- Pt(acac)2 + BCl₃ → Pt(acac)Cl + BCl₂OC(CH₃)(CHC(CH₃)(O)) (gas phase), acac: acetylacetonate: PW6B95-D3(BJ)//ωB97X-D3(BJ) (remark: not checked against measurements) relative enthalpy ΔH of the singlet TS in step 2 of 2 at 298 K (separated reactants as zero) -7.5 kJ/mol
- the gas-phase oxygen transfer Ru(cymene) + N2O → RuO(cymene) + N2, cymene: p-cymene: ωB97M-V//ωB97X-D3(BJ) (ωB97X-V for some structures) (remark: this method missed its lab check on activation energies; a far lower saddle may exist) enthalpy of the activated complex at 298 K relative to the separated-reactant asymptote (triplet route, elementary step 1 of 2) -16.4 kJ/mol
- vapor-phase conversion of Ta(CH₃O)₅ and SiH₂Cl₂ into Ta(CH₃O)₄Cl and SiH₂ClOCH₃ by exchange of ligands: PBE0-D3(BJ)//ωB97X-D3(BJ) (remark: not checked against measurements) relative enthalpy ΔH of the singlet TS in step 2 of 2 at 298 K (separated reactants as zero) -35.2 kJ/mol
- vapor-phase conversion of Mo(CH₂CHCH₂)₄ and AlH₃ into MoH(CH₂CHCH₂)₃ and AlH₂(CH₂CHCH₂) by exchange of ligands: PBE0-D3(BJ)//ωB97X-D3(BJ) (remark: not checked against measurements; a lower saddle may exist; one step's saddle wasn't found in DFT) relative enthalpy ΔH of the singlet TS in step 1 of 2 at 298 K (separated reactants as zero) 10.2 kJ/mol
- the gas-phase ligand exchange Ru(acac)3 + BH3 → RuH(acac)2 + BH2OC(CH3)(CHC(CH3)(O)), acac: acetylacetonate: r²SCAN-D4//ωB97X-D3(BJ) (remark: not checked against measurements) transition-state enthalpy at 298 K relative to the separated reactants, doublet path, step 2 of 2 -28.1 kJ/mol
- vapor-phase conversion of RuOF₄ and Al(CH₃)₂Cl into RuOClF₃ and Al(CH₃)₂F by exchange of ligands: r²SCAN-D4//ωB97X-D3(BJ) (remark: not checked against measurements) relative enthalpy ΔH of the singlet TS in step 2 of 2 at 298 K (separated reactants as zero) -89.3 kJ/mol
- vapor-phase conversion of RhCl₃ and GeH₄ into RhHCl₂ and GeH₃Cl by exchange of ligands: PW6B95-D3(BJ)//ωB97X-D3(BJ) (remark: not checked against measurements; a ground state's spin is unsure; a lower saddle may exist) relative enthalpy ΔH of the singlet TS in step 2 of 2 at 298 K (separated reactants as zero) -83.6 kJ/mol
- the gas-phase protolysis Ta(OH)2Br3 + H2O → Ta(OH)3Br2 + HBr: PBE0-D3(BJ)//ωB97X-D3(BJ) (remark: the same calculation in ωB97M-V missed its lab check on activation energies; a lower saddle may exist) relative enthalpy ΔH of the singlet TS in step 2 of 2 at 298 K (separated reactants as zero) -16.3 kJ/mol